Calculations on gaseous Rh(hfac)(C2H4)2 (name: bis(ethylene)(hexafluoroacetylacetonato)rhodium) with G0W0@ωB97X-D3(BJ)//ωB97X-D3(BJ) (remark: not checked against measurements) yield a binding energy of occupied level 25 (counted from the highest, with levels of like energy grouped) of 18.5 eV, a binding energy of occupied level 26 (counted from the highest, with levels of like energy grouped) of 19.6 eV, a binding energy of occupied level 27 (counted from the highest, with levels of like energy grouped) of 20.0 eV, a binding energy of occupied level 28 (counted from the highest, with levels of like energy grouped) of 20.4 eV, a binding energy of occupied level 29 (counted from the highest, with levels of like energy grouped) of 20.9 eV and a binding energy of occupied level 30 (counted from the highest, with levels of like energy grouped) of 22.0 eV.

Calculations on gaseous CoH(chd) (name: (1,3-cyclohexadiene)hydridocobalt) with G0W0@ωB97X-D3(BJ)//ωB97X-D3(BJ) (remark: not checked against measurements) yield a binding energy of occupied level 25 (counted from the highest, with levels of like energy grouped) of 16.7 eV, a binding energy of occupied level 26 (counted from the highest, with levels of like energy grouped) of 17.5 eV, a binding energy of occupied level 27 (counted from the highest, with levels of like energy grouped) of 19.9 eV, a binding energy of occupied level 28 (counted from the highest, with levels of like energy grouped) of 20.6 eV, a binding energy of occupied level 29 (counted from the highest, with levels of like energy grouped) of 24.0 eV and a binding energy of occupied level 30 (counted from the highest, with levels of like energy grouped) of 26.7 eV.

Calculations on gaseous SiF2(NEt2) (name: (diethylamido)difluorosilicon) with G0W0@ωB97X-D3(BJ)//ωB97X-D3(BJ) (remark: not checked against measurements) yield a binding energy of occupied level 25 (counted from the highest, with levels of like energy grouped) of 24.8 eV, a binding energy of occupied level 26 (counted from the highest, with levels of like energy grouped) of 28.3 eV and a binding energy of occupied level 27 (counted from the highest, with levels of like energy grouped) of 37.0 eV.

Calculations on gaseous TaF4(NiPr2) (name: (diisopropylamido)tetrafluorotantalum) with G0W0@ωB97X-D3(BJ)//ωB97X-D3(BJ) (remark: not checked against measurements) yield a binding energy of occupied level 25 (counted from the highest, with levels of like energy grouped) of 25.7 eV, a binding energy of occupied level 26 (counted from the highest, with levels of like energy grouped) of 28.4 eV, a binding energy of occupied level 27 (counted from the highest, with levels of like energy grouped) of 35.3 eV and a binding energy of occupied level 28 (counted from the highest, with levels of like energy grouped) of 36.1 eV.

With G0W0@ωB97X-D3(BJ)//ωB97X-D3(BJ), we obtain for gaseous MnCp(CO)2(NCMe) (name: (acetonitrile)dicarbonyl(cyclopentadienyl)manganese) (remark: not checked against measurements) a binding energy of occupied level 25 (counted from the highest, with levels of like energy grouped) of 33.1 eV.

Calculations on gaseous Fe(CO)(NO)2 (name: carbonyldinitrosyliron) with G0W0@ωB97X-D3(BJ)//ωB97X-D3(BJ) (remark: not checked against measurements; spin-contaminated) yield a binding energy of occupied level 25 (counted from the highest, with levels of like energy grouped) of 34.9 eV and a binding energy of occupied level 26 (counted from the highest, with levels of like energy grouped) of 36.0 eV.

Calculations on gaseous GaCl(OiPr) (name: chloro(isopropoxo)gallium) with G0W0@ωB97X-D3(BJ)//ωB97X-D3(BJ) (remark: not checked against measurements) yield a binding energy of occupied level 25 (counted from the highest, with levels of like energy grouped) of 30.6 eV.

Calculations on gaseous Pd(MeCp)(allyl) (name: (allyl)(methylcyclopentadienyl)palladium) with G0W0@ωB97X-D3(BJ)//ωB97X-D3(BJ) (remark: not checked against measurements) yield a binding energy of occupied level 25 (counted from the highest, with levels of like energy grouped) of 26.5 eV.